Simulation summary

[r2SCAN+rVV10] clean Si(001)-(2×1) surface, εxx = εyy = −3.0%, reaction Al (adatom) + Si (top layer) → Al (top layer) + Si (adatom) (incorporation of an adatom), lateral cell area of 2.22 nm² (remark: not checked against measurements; includes a rearrangement of the surface): incorporation energy (negative if favorable) = -0.07 eV
[DFT (r2SCAN)] HfO2:(Sc,Ta) in the polar Pca2₁ phase, on 6.25% and 6.25% of cation sites respectively, cell and ions relaxed to zero stress, single Hf28Sc2Ta2O64 SQS cell: ⟨ε^S⟩, static relative permittivity = 22.2, static dielectric constant along the long a axis at fixed strain = 19.7, constant-strain static dielectric constant, b-axis component = 24.4, low-frequency dielectric constant along [001], the polar axis, at constant strain = 22.7
[HSE06 (relaxed in HSE06)] interstitial Cl in non-crystalline In-Ga oxide of metal ratio In:Ga = 3:1, at a site hosting a chloride anion at q = -1, Cl coordinated to two In (2.56 Å, 2.63 Å), EF = EC, ½Cl2 reference (remark: a learned potential made the glass; not checked against measurements; one site in one model): energy of formation for charge state -1 = 0.10 eV
[PBEsol on rescaled r2SCAN geometries (VASP)] InP (space group F-43m, No. 216), silicon on an indium site at a coherent twin boundary (CTB) on (111), polar rotation twin boundary, defect charge +1, with respect to the same defect in the bulk on the lower-energy side (remark: not checked against measurements; uncertain by about 0.005 eV from the potential step across the fault): relative defect energy ΔE at a hexagonal (h) site 1.3 Å from the fault mid-plane towards the anion-polar face = 0.031 eV, segregation energy in a cubic-stacked layer 2.1 Å from the fault centre towards the cation face = -0.013 eV
[a collision-limit estimate on ωB97M-V//PBE0-D3(BJ)] gas-phase reaction SiMe3(OMe) → SiMe3 + OMe (remark: not checked against measurements): common logarithm of an upper bound on the high-pressure-limit rate constant in s⁻¹ at 200 °C = -35.6, common logarithm of an upper bound on the high-pressure-limit rate constant in s⁻¹ at 300 °C = -26.2, common logarithm of an upper bound on the high-pressure-limit rate constant in s⁻¹ at 400 °C = -19.5
[r2SCAN+rVV10] clean (110) surface of molybdenum, W atom (in C5O5W; bonded to 5 C, and to 2 Mo of the surface) of the adsorbed product of the step W(CO)6 → W(CO)5* + CO*, coverage 0.89 × 10¹⁴ cm⁻² (remark: the product may have lower forms): smallest bonded W–C distance = 2.03 Å, W-C bond length (max) = 2.20 Å, min. W-Mo bond length (to surface) = 2.63 Å, longest adsorbate–surface W–Mo bond = 2.74 Å, height along the surface normal, measured from the adsorbate-free slab's topmost heavy atom = 2.1 Å
[DFT (r2SCAN)] molecular O2 trapped interstitially in an amorphous In/Ga/Zn oxide, In:Ga:Zn = 5:1:3, cavity-adjacent position occupied in the 0 charge state by spin-triplet O2, both O atoms uncoordinated by metal (remark: a learned potential made the glass; not checked against measurements, and a related check on crystals missed; one site in one model; includes a lasting rearrangement of the glass): effective U parameter (correlation energy) = 0.30 eV
[r2SCAN on HSE06 geometries] diamond-cubic Ge (space group Fd-3m), N on Ge's site, at the measured lattice, charge 0, spin 1/2, about C3v symmetry (remark: probably depends on the cell's size; sensitive to the k-mesh): total germanium spin population = 0.92 electrons, total nitrogen spin population = 0.08 electrons
[optB88-vdW//rev-vdW-DF2] the reaction TiBr2* + H* → TiBr* + HBr* on Si-terminated C54-TiSi2(111) (remark: the same calculation in rev-vdW-DF2 missed its lab check): ΔE‡ from the separately adsorbed reactants = 1.41 eV
[PBE0-D4//rev-vdW-DF2] sublimation 1/2 Cu2(C12H30N5Si2)2(s) → CuC12H30N5Si2(g) (C12H30N5Si2 has SMILES CN(C)C(=N[Si](C)(C)C)N=C([N-][Si](C)(C)C)N(C)C), 2 formula units per primitive cell of the C2/c molecular crystal (remark: the same calculation in rev-vdW-DF2 missed its lab check on differences between like compounds): static sublimation energy without vibrational contributions = 216.3 kJ mol⁻¹, Δ_subH at 298 K (approximated by static Δ_subE − 2RT) = 211.3 kJ mol⁻¹
[DFT (r2SCAN)] 4H-SiC:N (P63mc, [N] = 1.0×10²¹ cm⁻³, 2.08% of Si sites), periodic array of neutral dopants, site beside 4 C (hexagonal), at the undoped r2SCAN lattice, second-lowest competing form, site symmetry m (remark: not checked against measurements): energy relative to the preferred configuration with 3m site symmetry = -0.01 eV, avg. NN bond length at the N atom = 1.806 Å, smallest interatomic separation between N and its nearest neighbors (NN) = 1.593 Å, max. N NN distance = 2.438 Å, off-centre displacement of nitrogen = 0.34 Å, total moment μ_tot per dopant = 1 μB
[rev-vdW-DF2] surface reaction Al(CH3CH(CH3)O)Cl(ads) → AlCl(ads) + CH3CH(CH3)O(ads) on Al-terminated γ-TiAl(110) (remark: this method missed its lab check): activation energy from the adsorbed reactant = 0.61 eV
[r2SCAN with HSE06 band edges] zinc-blende GaAs (space group F-43m, No. 216), Si dopant on an As site, at the chemical-potential limit giving the lowest formation energy, Δμ(Si) = 0 eV, Δμ(As) = -0.9 eV (elemental references) (remark: not checked against measurements): defect formation energy at the valence band maximum (q = -1) = 0.95 eV, ΔHf (EF = E_VBM + Eg/2) = 0.27 eV
[rev-vdW-DF2] decomposition CH3NCCH2* → CH2CNCH2* + H* over Si-terminated IrSi(011), indexed with b < a < c (remark: this method missed its lab check): activation energy from the adsorbed reactant = 1.40 eV, apparent activation barrier, referenced to the gas-phase reactant = -1.25 eV
[RPBE on r2SCAN+rVV10 geometries] wurtzite-phase GaN (0001) layer between two grounded Nb-terminated NbN (111) contacts, 8 cation planes across the film, misfit taken up by straining the rock-salt NbN, single-domain configuration (remark: not checked against measurements; an interface reacted; a band edge is near the Fermi level in r2SCAN+rVV10, so carriers may spill into the film): out-of-plane electric field Ez inside the film (negative if antiparallel to P) = -2.8 MV/cm
[r2SCAN+rVV10] hydroxylated monoclinic ZrO2 (-111) surface with a bridging OH density of 4.5 nm⁻², tetrakis(dimethylamido)hafnium adsorbed on a full inhibitor layer of acetylacetone (enol) (bound by Hacac + OH* → C5H7O2* + H2O; 3.0 per nm²), slab cell with a surface area of 1.33 nm²: d(Hf_mol···H_inh), shortest = 2.98 Å, precursor Hf height relative to the top of the undisturbed layer (highest heavy atom) = 3.2 Å, net Bader charge of the adsorbed molecule = 0.01 e